Formula & Symmetry & Theory & Bulk elastic modulus [GPa] \\
\hline
NbSiBi & P4/nmm, #129 & PET-MAD-S 1.6 (machine-learned potential) & 112 \\